Formula & Symmetry & Functional & Mean Bader charge (Ca) [e] & Mean Bader charge (Co) [e] & Mean Bader charge (Nb) [e] & Mean Bader charge (O) [e] \\
\hline
Ca3CoNb2O9 & P21/c & r2SCAN+U & 1.61 & 1.44 & 2.82 & -1.32 \\